W₂MoO₉ (tungsten molybdenum oxide) (space group Cmmm), -1% (001) biaxial strain; PET-MAD-S 1.6 (machine-learned potential); strain energy: 4.406 meV atom⁻¹; mean biaxial stress (tension positive): -4.989 GPa